Simulation summary

1. UB (C2/m, #12): GGA-PBE cell volume per atom 13.3 Å3/atom
2. PBrCl₃I₃ (P2₁/m, #11): HSE calculated band gap 2.21 eV